Calculated properties

RPBE ΔSCF on r2SCAN+rVV10 geometries predicts that a surface Mo atom (bonded to 10 Mo, and to C and O of the adsorbate; 0.1 Å above the adsorbate-free surface's top heavy atom; one of 2 alike) beside intact adsorbed CO on adsorbate-free Mo (110) facet (surface coverage 0.89 nm⁻²) has a BE(Mo 3d5/2) relative to the Fermi edge with single-line experimental calibration of 227.80 eV and a ΔE_B(Mo 3d5/2) relative to the substrate line of -0.10 eV.